DFT results

Si dangling bond (backed by two O and one Ge) with added H near the interface of SiO2 on Ge(001), within non-crystalline SiO2, 1.1 Å from interface no. 2; HISS (remark: one site in one model; a lower structure may be missing; the same calculation in HSE06 missed its lab check); ΔE_pass (molecular H2 reference, EF at Ge midgap, negative if exothermic) -0.73 eV
gas-phase reaction WF6(PH3) → WF6 + PH3; PBE0-D3(BJ) (remark: this method missed its lab check; a ligand is only loosely held); reaction enthalpy for bond cleavage at 298 K 1.4 kJ/mol; reaction entropy ΔSr (298 K, 1 bar) 79 J/(mol K)